First-principles data

Compound & Space group & Functional & Result \\
\hline
Ca6Mg7H26 & C2/m & the RPA on formation and cohesion (on r²SCAN's orbitals) & cohesive energy by the RPA 2.45 eV per atom; formation energy by the RPA -0.42 eV per atom \\
triclinic CaAsP$_{2}$ & P$\bar{1}$, No. 2 & the RPA on formation and cohesion (on r²SCAN's orbitals) & cohesive energy by the RPA 3.42 eV per atom \\
cubic OsCrTa$_{2}$ & Fm$\bar{3}$m, No. 225 & the RPA on formation and cohesion (on r²SCAN's orbitals) & cohesive energy by the RPA 7.43 eV per atom; formation energy by the RPA -0.318 eV per atom \\
orthorhombic Si$_{2}$Se & Cmcm, No. 63 & the RPA on formation and cohesion (on r²SCAN's orbitals) & cohesive energy by the RPA 3.97 eV per atom; formation energy by the RPA -0.209 eV per atom \\
hexagonal TaLiO$_{2}$ & P6$_{3}$/mmc, No. 194 & the RPA on formation and cohesion (on r²SCAN's orbitals) & cohesive energy by the RPA 6.18 eV per atom; formation energy by the RPA -2.574 eV per atom \\
L10 InMg & - & the RPA on formation and cohesion (on r²SCAN's orbitals) & cohesive energy by the RPA 2.02 eV per atom \\